First-principles data

Calculations on antipolar orthorhombic (Pbca) ZrO₂ doped with 12.5 cat.% La, charge-compensated by oxygen vacancies on 3.12% of the O sites (coherent with the (001) plane of the polar phase at +2% biaxial strain, in its own most stable orientation, one SQS supercell (Zr₂₈La₄O₆₂)) with r2SCAN+rVV10 yield an effective coordination of La atoms of 7.1, a mean bond length around La of 2.440 angstrom, an effective coordination of Zr atoms of 6.4, a mean bond length around Zr of 2.147 angstrom, an effective coordination of O atoms of 3.2 and a mean bond length around O of 2.159 angstrom.